First-principles data

* SrCaNI [P-6m2, No. 187], P3m1 ordering, 100% unlike pairs: HSE E − E(P63mc ordering) 0.224 meV per atom
* HfTiAsSb [P3m1, No. 156], P3m1 ordering, 12% unlike pairs: HSE (remark: doubtful: it includes the strain energy of another functional's geometry) E − E(P63mc ordering) -58.59 meV per atom